First-principles data

At the HISS level, the (010) surface of CuAlSeTe (Cc) (16.3 Å film) (remark: doubtful: it includes the strain energy of another functional's geometry) shows a surface energy of 0.43 J/m².
According to SOGGA, the point defect V(Ge)[0] in SnIn₂GeP₄ (No. 42) (32-atom supercell, referenced to the pure elements) (remark: doubtful: it includes the strain energy of another functional's geometry) has a formation energy of 1.18 eV.